reaction Al(CH3CH(CH2)CH3)2* → Al(CH3CH(CH2)CH3)* + CH3CH(CH2)CH3* on Al-terminated D023-ZrAl3(110) | RPBE//rev-vdW-DF2 (remark: no saddle, as the path falls straight to the products; the top lies below the separated reactants or products) | maximum energy along the proposed reaction path, relative to the adsorbed reactant -0.13 eV
gas-phase reaction Ta(CH$_3$O)Br$_4$ + CH$_3$OH → Ta(CH$_3$O)$_2$Br$_3$ + HBr | PBE0-D3(BJ)//ωB97X-D3(BJ) (remark: the same calculation in ωB97M-V missed its lab check on activation energies) | ΔH‡ (298 K, singlet path, vs. separated reactants) -11.4 kJ/mol